Computed values

With TM, we obtain for the (1 0 0) face of I5 K2 Mn1 (I4mm, no. 107) (8.3 Å thick) a net magnetic moment μ of 0.50 μB per atom.
Calculations on Br6 K1 Rb1 Re1 (F4̄3m, no. 216) with mTASK (remark: not the ground state) yield a hole effective mass (harmonic mean over directions) of 2.036 m_e and a max. atomic spin moment m_s of 2.845 Bohr magnetons.
With HSE06, we obtain for Mo1 Pt4 (I4/m, no. 87) a near-Fermi-level density of states (DOS, window half-width ≈ 0.2 eV) of 0.654 states/eV per atom.
With DD-PBE0, we obtain for In3 N7 Sc2 Y2 (C2/m, no. 12) a calculated largest eigenvalue gap in the neighborhood of the Fermi level of 1.276 eV and a calculated energy separation between the highest filled and lowest empty states of 1.276 eV.
Calculations on SnSi11 (P31m) with PBEsol yield an a of 6.729 angstrom and a cell length c of 6.425 angstrom.
Calculations on Al2 As3 Ga2 P1 (Pmm2, no. 25) with N12-SX yield a calculated largest eigenvalue gap in the neighborhood of the Fermi level of 2.038 eV and a calculated energy separation between the highest filled and lowest empty states of 2.038 eV.
With MACE-MPA-0 (machine-learned potential), we obtain for SrCuO4 (P-1) (remark: doubtful: it relaxed to a cell whose proportions differ from the given one's by over 8%) a bulk modulus K of 61 GPa.
With HSE06, we obtain for bismuth incorporated on the phosphorus sublattice (BiP) in TaP (tantalum monophosphide) (I4₁md, no. 109) (site fraction 1/18) a calculated energy separation between the highest filled and lowest empty states of 0.000 eV.
With HSE06, we obtain for a neutral nitrogen vacancy (VN) (site 2 of 2) in Al4 N3 P1 (Cmc2₁, no. 36) (cell size N_atoms = 48) an average outward movement of the atoms coordinating the defect site of 0.101 angstrom and a maximum host-atom displacement Δr_max of 0.243 angstrom.
With PBEsol, we obtain for P1 Se3 Sr1 (P2₁/c, no. 14) a shortest interatomic contact of 2.190 angstrom.
With WC, we obtain for Fe1 La1 (R3̄m, no. 166) (remark: doubtful: it includes the strain energy of another functional's geometry) a heat of formation of 0.11 eV per atom.
With PBEsol, we obtain for the (112̄0) face of Fe1 I1 O6 Sr1 (P312, no. 149) (10.4 Å thick) (remark: not the ground state) an E_vac − E_CBM of 5.59 eV.
Calculations on Ag1 Cu1 Pt4 (I4̄m2, no. 119) with optB86b-vdW (remark: doubtful: it includes the strain energy of another functional's geometry) yield a Pt₂Ag–Pt₂Cu mixing energy (Fd3̄m endmembers as reference) of 4.426 meV/atom.
Calculations on the (112̄0) face of hexagonal cesium trichlorovanadate(II) (10.8 Å thick) with EV93 (remark: not the ground state) yield a max. atomic spin moment m_s of 2.647 Bohr magnetons.
With PET-MAD-S 1.6 (machine-learned potential), we obtain for Al2 Ga1 In1 N5 Sc1 (C222₁, no. 20) a V/N of 12.3 Å³/atom.
With LDA, we obtain for the (100) surface of ZrMnPt2 (I4/mmm) (6.0 Å film) (remark: doubtful: it includes the strain energy of another functional's geometry) a γ_surf of 2.51 J m⁻².
Calculations on Ga3 In1 K4 S8 (P1, no. 1) with PBEsol yield an electron band mass of 0.35 m_e.
Calculations on the (1 0 0) face of Cd3 Se4 Sn1 (I4̄2m, no. 121) (12.5 Å thick) with AM05 yield an ionization energy of 5.19 eV.
Calculations on the (0 1 0) face of Mn2 O8 W1 Zr1 (Cmmm, no. 65) (3.5 Å thick) with r2SCAN+rVV10 (remark: not the ground state) yield a max. atomic spin moment m_s of 3.432 Bohr magnetons.
With HSE06+BSE, we obtain for a sheet of WMoS2Se2 (C2/m) (1 layer) a lowest direct exciton binding energy of 0.523 eV and an optical gap (lowest bright exciton) of 1.683 eV.
With r2SCAN+D3(BJ), we obtain for Ag4 Ge2 Sr1 (P2/m, no. 10) a near-Fermi-level density of states (DOS, window half-width ≈ 0.4 eV) of 0.314 states/eV per atom.
With PBEsol+DMFT, we obtain for C2 N1 Ta1 Ti2 (P3̄m1, no. 164) a maximum long-time d-shell magnetic moment in the paramagnetic phase of 0.086 Bohr magnetons and a maximum equal-time d-shell moment of 1.477 Bohr magnetons.
Calculations on a neutral hafnium-on-gallium antisite (HfGa) in Al3 Ga1 Hf2 (R3̄m, no. 166) (cell size N_atoms = 24) with TM yield a near-Fermi-level density of states (DOS, window half-width ≈ 0.4 eV) of 0.477 states/eV per atom.
Calculations on the (1 0 0) face of Ba1 Si2 Zn2 (I4/mmm, no. 139) (6.7 Å thick) with BEEF-vdW yield a γ_surf of 0.82 J m⁻².
Calculations on rhodium incorporated on the indium sublattice (RhIn) in In1 N1 Ti2 (P6₃/mmc, no. 194) (site fraction 1/8) with HSE06 yield a near-Fermi-level density of states (DOS, window half-width ≈ 0.4 eV) of 0.372 states/eV per atom.
With rVV10, we obtain for Pt2 Se3 Te3 Ti1 (P3m1, no. 156) a near-Fermi-level density of states (DOS, window half-width ≈ 0.4 eV) of 0.510 states/eV per atom, an electron spin polarization in an energy window around E_F of 27.71 % and a max. atomic spin moment m_s of 0.383 Bohr magnetons.
With HSE06, we obtain for the (110) surface of Li2ZnGeO4 (Pmn21) (8.2 Å film) a calculated E_g^dir of 4.823 eV.
Calculations on a neutral cobalt-on-nickel antisite (CoNi) (13-fold site) in Al3 Co4 Ni2 Ti3 (P4mm, no. 99) (cell size N_atoms = 48) with PBEsol yield a near-Fermi-level density of states (DOS, window half-width ≈ 0.4 eV) of 0.860 states/eV per atom and an electron spin polarization in an energy window around E_F of 0.94 %.
With HSE06, we obtain for the (0 0 1) face of P5 Sb1 (P2₁/m, no. 11) (5.4 Å thick) (remark: doubtful: it includes the strain energy of another functional's geometry) a γ_surf of 0.27 J m⁻².
With r2SCAN+SOC, we obtain for yttrium incorporated on the ruthenium sublattice (YRu) in B2 ruthenium monoaluminide (site fraction 1/16) an energy of substitution of 1.66 eV.
Calculations on the (0 1 0) face of monoclinic nickel(II) tungstate (5.6 Å thick) with HSE06 (remark: not the ground state) yield an ionization energy of 9.13 eV.
With PBEsol, we obtain for the (001) surface of PdAg2 (I4/mmm) (17.8 Å film) a γ_surf of 1.17 J m⁻².